Computed values

* Sr3P2 in I-42d: r2SCAN+rVV10 √⟨u_c²⟩ of Sr at 298 K 0.108 Å, Sr RMS displacement ⊥ c at 298 K 0.110 Å, √⟨u_c²⟩ of P at 298 K 0.104 Å, P RMS displacement ⊥ c at 298 K 0.108 Å
* Ti2Ge3Si in Pmma: r2SCAN square root of the a-axis mean-square displacement of Ti at 298 K 0.064 Å, r.m.s. amplitude of vibration of titanium parallel to the b axis at 298 K 0.063 Å, √⟨u_c²⟩ of Ti at 298 K 0.066 Å, square root of the a-axis mean-square displacement of Ge at 298 K 0.064 Å, r.m.s. amplitude of vibration of germanium parallel to the b axis at 298 K 0.069 Å, √⟨u_c²⟩ of Ge at 298 K 0.081 Å